DFT results

MACE-MPA-0 (machine-learned potential) gives trigonal ZrSe₂ (P-3m1, trigonal) (remark: doubtful: it includes the strain energy of another functional's geometry) an energy relative to the P42/nmc structure of -257.7 meV/atom.

r2SCAN meta-GGA gives ZrS2 (Fm-3m) an energy relative to the P42/nmc structure of 65.93 meV/atom.

DFT-LDA predicts that rutile TiO2 (P42/mnm) (remark: doubtful: it includes the strain energy of another functional's geometry) has an energy relative to the P42/nmc structure of -89.45 meV/atom.

SevenNet-l3i5 (machine-learned potential) predicts that rutile-type ZrO₂ (P4₂/mnm, tetragonal) has an energy relative to the P42/nmc structure of 14.60 meV/atom.